r²SCAN+rVV10 gives an antiparallel bilayer of H-WTe2 on SnS2 with its upper layer shifted 7/12 of the cell's long diagonal from AbC CbC stacking (sites lettered from the bottom, anions in capitals, strained to a common lattice, AbC AcA is at 1/3) (remark: not checked against measurements; rough, as the gap is nearly or fully closed) an energy relative to AbC AcA stacking of 29.83 meV per unit cell, a vertical distance between the nearest atomic planes of adjacent layers of 3.447 angstrom and a potential step ΔV (upper minus lower vacuum) of 186.9 mV.